DFT results

Cobalt replacing tin (Co_{Sn}) in rutile SnO2 (charge 0, spin 1/2, about D2h symmetry, nucleus: Sn with 6 O at 2.04 to 2.11 Å, 3.66 Å from the atom with the most spin, mean of 4 alike) was studied in HSE06 (remark: the isotropic part lacks core polarization), where its isotropic ¹¹⁹Sn hyperfine coupling constant A_iso equals -24.5 MHz and its axial component b of the tin-119 hyperfine tensor (A∥ = A_iso + 2b) equals 0.70 MHz.